Task: estimate the rev-vdW-DF2 result for the Mo3Si(110) surface reaction SiCl4* → SiCl3* + Cl* (Si-terminated slab, 8.9 at./nm² of preadsorbed Si) (in-plane cell area 1.35 nm²) (remark: this method missed its lab check on clean surfaces' barriers).
Answer: activation barrier from the adsorbed reactant 1.10 eV and energy of the transition state relative to the gas-phase reactant 0.61 eV

Q: What does optB88-vdW//rev-vdW-DF2 give for the reaction Co(Me-amd)2* → Co(CH3NC(CH3)NCH2)(Me-amd)* + H* on Co/Si-terminated CoSi(100) precovered with 3.8 I per nm² (1.56 nm² cell, Me-amd: N,N'-dimethylacetamidinate) (remark: the same calculation in rev-vdW-DF2 missed its lab check on clean surfaces' barriers; the barrier may be far too high, as the path may not begin at the reactant's lowest pose; the search may have missed a lower arrangement of the layer)?
A: The activation barrier from the adsorbed reactant is 2.24 eV.

Task: estimate the r²SCAN+rVV10//rev-vdW-DF2 result for the surface reaction MoBr4_ads → MoBr3_ads + Br_ads on Mo(110) with 10.7 × 10¹⁴ cm⁻² of preadsorbed CO (in-plane cell area 1.12 nm²) (remark: the same calculation in rev-vdW-DF2 missed its lab check on clean surfaces' barriers; it may split as it lands; a ligand has nearly left the adsorbed molecule).
Answer: activation barrier from the adsorbed reactant 0.41 eV

Task: estimate the RPBE//rev-vdW-DF2 result for the reaction Rh(C2H4)2(acac)* → Rh(CH3C(O)CHC(CH2)O)(C2H4)2* + H* on Rh(211) precovered with 11.2 H per nm² (1.78 nm² cell, acac: acetylacetonate) (remark: the reactant is unbound in this method, so this means little).
Answer: activation barrier from the adsorbed reactant 0.71 eV

Task: estimate the r²SCAN+rVV10//rev-vdW-DF2 result for the formation of surface-bound cyclopentadiene and H* from cyclo[CH2CH2CHCHCH]* on RuAl(110) terminated by both aluminum and ruthenium (remark: the same calculation in rev-vdW-DF2 missed its lab check; the slab's lower magnetic state isn't used).
Answer: activation barrier from the adsorbed reactant 0.09 eV

Task: estimate the optB88-vdW//rev-vdW-DF2 result for the reaction Ir(C2H4)2(Cp)* → Ir(C2H4)(Cp)* + C2H4* on Ir(211) precovered with 4.4 CO per nm² (in-plane cell area 1.82 nm²) (remark: the same calculation in rev-vdW-DF2 missed its lab check on clean surfaces' barriers; an adsorbate's ring lies on the surface, and has nearly left its metal; the barrier may be far too high, as the path may not begin at the reactant's lowest pose).
Answer: activation barrier from the adsorbed reactant 0.93 eV and reverse activation barrier from the separately adsorbed products 2.07 eV

Q: What does RPBE//rev-vdW-DF2 give for the TaSi2(10-12) surface reaction SiH2I2* → SiHI2* + H* (Si-terminated slab, 11.8 at./nm² of preadsorbed Si) (in-plane cell area 1.53 nm²) (remark: the reactant is unbound in this method, so this means little)?
A: The activation barrier from the adsorbed reactant is 0.39 eV.

Task: estimate the RPBE//rev-vdW-DF2 result for the reaction Cu(dmap)2* → Cu(CH3N(CH3)CH2C(CH3)O)(dmap)* + H* on Al/Cu-terminated θ-CuAl2(101) (dmap: 1-dimethylamino-2-propoxide) (remark: a bond is so stretched that an adsorbate may be little more than its pieces; the barrier may be far too high, as the path may not begin at the reactant's lowest pose; it probably has a faster way to split).
Answer: activation barrier from the adsorbed reactant 1.54 eV

Task: estimate the r²SCAN+rVV10//rev-vdW-DF2 result for the reaction Al(N(CH3)2)2(acac)* → Al(N(CH3)2)2* + acac* on Al-terminated Ni2Al3(10-11) (acac: acetylacetonate) (remark: the same calculation in rev-vdW-DF2 missed its lab check; the saddle has no imaginary mode on a rigid slab).
Answer: activation barrier from the adsorbed reactant 1.16 eV and energy of the transition state relative to the gas-phase reactant -2.69 eV

Q: What does optB88-vdW//rev-vdW-DF2 give for the reaction Ru(PhEt)(chd)* → Ru(cyclo[CH2CHCHCHCHCH])(PhEt)* + H* on Ru(10-15) precovered with 5.9 O per nm² (1.69 nm² cell, PhEt: ethylbenzene, chd: 1,3-cyclohexadiene) (remark: the same calculation in rev-vdW-DF2 missed its lab check on clean surfaces' barriers; a bond is so stretched that an adsorbate may be little more than its pieces; the layer rearranges into a higher form than its reference, and a lower one may exist; the search may have missed a lower arrangement of the layer)?
A: The activation barrier from the adsorbed reactant is 0.15 eV.

Q: What does optB88-vdW//rev-vdW-DF2 give for the reaction Al(CH3)2Cl* → Al(CH3)Cl* + CH3* on the Al/Sc termination of Al3Sc(111) precovered by I at 5.2 per nm² (in-plane cell area 1.16 nm²) (remark: the same calculation in rev-vdW-DF2 missed its lab check on clean surfaces' barriers; the layer rearranges into a higher form than its reference, and a lower one may exist)?
A: The activation barrier from the adsorbed reactant is 0.86 eV and the energy of the transition state less that on the clean surface, both relative to the gas is 0.82 eV.

Task: estimate the rev-vdW-DF2 result for the reaction Ni(CO)4* → Ni(CO)3* + CO* on Al/Ni-terminated NiAl(110) precovered with 4.3 CO per nm² (0.94 nm² cell) (remark: this method missed its lab check on clean surfaces' barriers; an adsorbed state may be short-lived; it may split as it lands).
Answer: activation barrier from the adsorbed reactant 0.00 eV

Task: estimate the optB88-vdW//rev-vdW-DF2 result for SiH2SiH2* → 2 SiH2* on Co/Si-terminated CoSi2(110) (remark: the same calculation in rev-vdW-DF2 missed its lab check; the saddle has no imaginary mode on a rigid slab; the barrier may be far too high, as the path may not begin at the reactant's lowest pose).
Answer: activation barrier from the adsorbed reactant 0.83 eV

Q: What does optB88-vdW//rev-vdW-DF2 give for the dissociation of adsorbed SiCl3F into adsorbed SiCl3 and F on Ni/Si-terminated NiSi(010) (b < a < c setting) (remark: the same calculation in rev-vdW-DF2 missed its lab check; only an estimate, as no saddle converged)?
A: The activation barrier from the adsorbed reactant is 0.41 eV and the energy of the transition state relative to the gas-phase reactant is -0.07 eV.

Q: What does RPBE//rev-vdW-DF2 give for the dissociation of adsorbed CH3CO into adsorbed CH2CO and H on Pt(111)?
A: The activation barrier from the adsorbed reactant is 1.02 eV.

Task: estimate the RPBE//rev-vdW-DF2 result for the reaction Sc(MeCp)3* → Sc(cyclo[C(CH2)CHCHCHCH])(MeCp)2* + H* on Sc/Si-terminated ScSi(010) (axes c < a < b) (remark: an adsorbed state has a lower form, perhaps behind a barrier).
Answer: activation barrier from the adsorbed reactant 1.00 eV

Task: estimate the optB88-vdW//rev-vdW-DF2 result for the reaction SiH2Cl2* → SiHCl2* + H* on Si-terminated NiSi2(111) precovered with 5.2 CH2CHCH2 per nm² (in-plane cell area 1.15 nm²) (remark: the same calculation in rev-vdW-DF2 missed its lab check on clean surfaces' barriers; the surface itself rearranges; the layer has a lower arrangement that the search missed; the barrier may be too high, as the path starts above the reactants' lowest state; the layer rearranges into a higher form than its reference, and a lower one may exist; the search may have missed a lower arrangement of the layer).
Answer: activation barrier from the adsorbed reactant 1.96 eV and reverse activation barrier from the separately adsorbed products 1.94 eV

Task: estimate the optB88-vdW//rev-vdW-DF2 result for the reaction SiHCl3* → SiHCl2* + Cl* on Si-terminated C54-TiSi2(111) precovered with 4.4 CH3CH(CH3)O per nm² (1.36 nm² cell) (remark: the same calculation in rev-vdW-DF2 missed its lab check on clean surfaces' barriers; the surface itself rearranges; the layer rearranges into a lower form than its reference; the layer has a lower arrangement that the search missed; counts from the reactant's rearranged layer; the search may have missed a lower arrangement of the layer; the barrier may be too low, as DFT didn't follow the whole path; a lower path may have been missed).
Answer: activation barrier from the adsorbed reactant 1.62 eV

Task: estimate the rev-vdW-DF2 result for the reaction SiHCl3* → SiCl3* + H* on Si-terminated tetragonal MoSi2(112) precovered with 3.6 (Cp) per nm² (in-plane cell area 1.65 nm²) (remark: this method missed its lab check on clean surfaces' barriers; the barrier may be too high, as the path starts above the reactants' lowest state; the layer rearranges into a higher form than its reference, and a lower one may exist; the search may have missed a lower arrangement of the layer; the barrier may be too low, as DFT didn't follow the whole path).
Answer: activation barrier from the adsorbed reactant 1.73 eV and energy of the transition state relative to the gas-phase reactant 1.39 eV

Q: What does rev-vdW-DF2 give for the reaction Al(CH3CH(CH2)CH3)(Me-amd)* → Al(Me-amd)* + CH3CH(CH2)CH3* on Al/Cu-terminated η2-CuAl(001) (axes b < c < a) (Me-amd: N,N'-dimethylacetamidinate) (remark: this method missed its lab check; a much lower path may exist)?
A: The activation barrier from the adsorbed reactant is 1.62 eV.

Task: estimate the rev-vdW-DF2 result for the reaction AlH3(N(CH3)3)* → AlH3* + N(CH3)3* on Al-terminated γ-TiAl(110) precovered with 8.8 Cl per nm² (in-plane cell area 1.37 nm²) (remark: this method missed its lab check on clean surfaces' barriers; the surface itself rearranges; the layer rearranges into a lower form than its reference; an adsorbed state may be short-lived; it may split as it lands; the layer has a lower arrangement that the search missed; counts from the reactant's rearranged layer; the search may have missed a lower arrangement of the layer; may include a further rebuilding of the surface; the layer is metastable; only an estimate, as no saddle converged).
Answer: activation barrier from the adsorbed reactant 1.14 eV

Task: estimate the optB88-vdW//rev-vdW-DF2 result for the Zr(CH3O)(CH3)* → Zr(CH3)* + CH3O* step on the Si-terminated ZrSi2(021) slab (bulk axes ordered c < a < b) (remark: the same calculation in rev-vdW-DF2 missed its lab check; the barrier may be too low, as DFT didn't follow the whole path).
Answer: activation barrier from the adsorbed reactant 0.93 eV

Q: What does optB88-vdW//rev-vdW-DF2 give for the reaction Hf(CH3NCH2)(N(CH3)2)3* → Hf(N(CH3)2)3* + CH3NCH2* on Si-terminated HfSi(210) (axes b < c < a) (remark: the same calculation in rev-vdW-DF2 missed its lab check)?
A: The activation barrier from the adsorbed reactant is 0.76 eV.